## β1-AlCu3 [Fm-3m], substitutional Bi impurity at the Al site, 1 in 8
r²SCAN+SOC results
remark: doubtful
substitutional energy: 2.8 eV

## Ba3Sc2ZrO9 [P-3m1], neutral O vacancy (next to 2 Sc), 30-atom cell
DFT (r2SCAN) results
mean radial displacement of the defect's first coordination shell (positive outward): 0.208 Å
largest displacement of a host atom: 0.261 Å